Computed values

tetragonal KHCl2 in I4/mcm by HLE17 (remark: doubtful) -> hole mass (harmonic mean over directions) 1.839 m_e
Si5GeSn4 in I-4m2 by GFN1-xTB (tight binding) -> volume 26.4 Å³/atom
zinc-blende GaSb in F-43m, -2% biaxial strain in the (001) plane by r2SCAN+D4 -> energy relative to the unstrained cell 6.699 meV/atom, mean in-plane stress, positive in tension -1.977 GPa
orthorhombic InBPAs in Pmm2 by r2SCAN -> density 5.046 g/cm³, mean distance to the nearest neighbour 2.215 Å, lattice constant a 3.627 Å, lattice constant b 3.705 Å, lattice constant c 5.669 Å, mean distance from the B site to its 4 nearest neighbours 2.133 Å
trigonal InGeSbTe3 in P3m1 by PBEsol (remark: without LO-TO splitting) -> highest zone-center phonon 153 cm-1
monoclinic Li3AgSi2O6 in P2_1 by r2SCAN -> mean distance from the Si site to its 4 nearest neighbours 1.635 Å
trigonal TiNb2CN2 in P-3m1 by PET-OMAD-S (machine-learned potential) -> elastic constant C44 174.7 GPa, Poisson's ratio (Hill average) 0.293, longitudinal speed of sound in a polycrystal 7.870 km/s, transverse speed of sound in a polycrystal 4.259 km/s, elastic Debye temperature 649.6 K
orthorhombic K3Na6As2P in Immm, biaxially strained by +3% in the (010) plane by HSE06 -> lattice constant a 5.327 Å, lattice constant b 7.155 Å, lattice constant c 15.97 Å, density 2.379 g/cm³, mean distance to the nearest neighbour 3.174 Å, shortest distance from K to its first shell of neighbours 3.173 Å
rhombohedral PbSnSSe in R3m, pressurized to 2 GPa by PBEsol -> lowest optical phonon at the zone centre (negative if imaginary) 46.20 cm⁻¹
orthorhombic Au3SF2 in Immm by PBEsol+D3(BJ) -> density of states within about 0.2 eV of the Fermi level 0.246 states/eV per atom
tetragonal Cs2NaInBr5Cl in I4mm by M06-HF -> theoretical band gap 8.72 eV
orthorhombic PtRh3 in Cmmm by PBEsol -> bulk modulus 295 GPa
trigonal ZrNiCuAl in P-3m1 by HSEsol (remark: doubtful: it includes the strain energy of another functional's geometry) -> energy relative to the F-43m structure 14.75 meV/atom
VTiMo2Te8 in Pmm2 by r2SCAN+rVV10 (remark: without LO-TO splitting) -> highest zone-center phonon 287 cm-1
orthorhombic ordered Hf0.5Zr0.5O2 in Cmmm, under biaxial strain of +1.5% in the (100) plane, other dimensions fixed by r2SCAN-L -> energy relative to the unstrained cell 9.250 meV/atom, mean in-plane stress, positive in tension 8.255 GPa
tetragonal Ti4NbCo3 in P4/mmm by r2SCAN (remark: doubtful: the cells may be in different spin or electronic states, so their differences needn't come from the stated change) -> volume 14.4 Å³/atom
rhombohedral InGaPSb in R3m by MACE-MPA-0 (machine-learned potential) -> lowest optical phonon at the zone centre (negative if imaginary) 34.16 cm⁻¹
CsCuSe in Cmcm, +2.4% uniaxial strain along [100] by r2SCAN -> longest distance from Se to its first shell of neighbours 2.268 Å, mean transverse strain -0.578 %
tetragonal TiRh2Al3 in P4/mmm, biaxially strained by +1.5% in the (001) plane by PBEsol -> lowest optical phonon at the zone centre (negative if imaginary) 113.7 cm⁻¹
orthorhombic Sc2S2Se in Immm by SCAN -> theoretical band gap 1.60 eV
orthorhombic V3PtB4 in Pmmm by RPA@r2SCAN -> formation energy -0.69 eV/atom
tetragonal IrRhPt10 in I4/mmm, biaxially strained by +3% in the (001) plane by PET-OMAD-S (machine-learned potential) -> volume 15.0 Å³/atom
Hf3SnO8 in I-42m, +3.6% biaxial strain in the (001) plane by PBEsol (remark: without LO-TO splitting) -> highest zone-center phonon 646 cm-1
monoclinic Mo3S3Se2Te in Cm, biaxially strained by -1.5% in the (001) plane by rVV10 -> lowest optical phonon at the zone centre (negative if imaginary) 93.80 cm⁻¹
rhombohedral As2Se3 in R-3m by optPBE-vdW -> theoretical band gap 0.39 eV [experiment: As2Se3 (amorphous): optical gap = 1.7 eV (optical absorption edge)]
tetragonal Sr2Li2SSeF2 in P4mm by TPSS -> theoretical smallest direct gap 3.424 eV
trigonal Cd3ZnS2Te2 in P3m1 by TASK -> hole mass (harmonic mean over directions) 0.392 m_e
tetragonal Ca4Cd in I4/m by PBEsol -> lowest optical phonon at the zone centre (negative if imaginary) 84.03 cm⁻¹
monoclinic Zn6S3TeSe2 in C2 by PBEsol -> hole mass (harmonic mean over directions) 0.273 m_e, shear modulus (Hill average) 30.21 GPa, Young's modulus (Hill average) 78.91 GPa, highest zone-centre vibration of the computed cell 301.5 cm⁻¹, energy of mixing from Zn2STe and Zn2SSe in the P-4m2 structure 3.364 meV/atom, Poisson's ratio (Hill average) 0.306
tetragonal TaZnAl in P4/nmm by rMS-RPBEl -> density of states within about 0.2 eV of the Fermi level 0.484 states/eV per atom
L12 VPd3, under biaxial strain of +2.4% in the (111) plane, other dimensions fixed by HSE06 (remark: not the ground state) -> magnetic moment 0.47 μB/atom
tetragonal Hf2NbAu in P4/mmm by r2SCAN+SOC -> volume 19.4 Å³/atom